{"formula": "5-cation-layer free-standing R3 HfO2(111) slab", "case": "indexed on a 5.1 × 5.1 × 5.1 Å cell, with 4 H2O taken up on each face per 44 Å² cell, faces named by its polarization as cut", "xc": "r²SCAN on r²SCAN+rVV10 geometries", "remark": "not checked against measurements; the film left that phase as it relaxed, and what it became depends on the search; some molecules are loosely bound and turn easily; sensitive to the arrangement of H", "E_vac at the face with positive polarisation charge referenced to E_vac at the face with negative polarisation charge [eV]": 1.48}
{"formula": "slab model of the orthorhombic Pca21 ZrO2 (001) surface (free-standing, 6 cation layers)", "case": "c-axis polarization, per 27 Å² cell: 1 extra OH⁻ on the positive side, 1 extra H⁺ on the negative side", "xc": "r²SCAN+rVV10", "remark": "not checked against measurements; sensitive to the arrangement of H", "E_vac at the face with positive polarisation charge referenced to E_vac at the face with negative polarisation charge [eV]": -0.04}
{"formula": "a free-standing (001) film of 6 cation layers cut from polar orthorhombic (Pca21) Hf0.5Zr0.5O2", "case": "polar axis c, Hf and Zr in alternate planes, with 1 H2O taken up on each face per 26 Å² cell, faces named by its polarization as cut", "xc": "HSE06 on r²SCAN+rVV10 geometries", "remark": "not checked against measurements; the film left that phase as it relaxed, and what it became depends on the search; sensitive to the arrangement of H", "E_vac at the face with positive polarisation charge referenced to E_vac at the face with negative polarisation charge [eV]": 0.55}